LAK with a full core hole on r²SCAN geometries run on non-crystalline InGaZnO₄, O atom (of a hydroxyl; neighbours Ga at 1.95 Å (which has 4 O), In at 2.31 Å (5 O), In at 2.37 Å (5 O); H at 0.983 Å; 0.98 Å from the defect) at interstitial H (charge +1; as a hydroxyl; nearest metals Ga at 2.4 Å, Ga at 2.6 Å, In at 2.7 Å, In at 2.8 Å and In at 2.8 Å), broadening width 1 eV, energies corrected to reproduce the experimental peak in ZnO (remark: such values missed their lab check; a learned potential made the glass) finished: O K-edge XANES onset energy at σ = 0.25 Mb = 533.71 eV, center of mass of the O K-edge XAS spectrum between 528 and 548 eV = 539.45 eV, location of the 1st of 2 maxima in the O K-edge absorption cross-section = 538.6 eV, O K-edge XAS peak position (peak 2 of 2) = 545.0 eV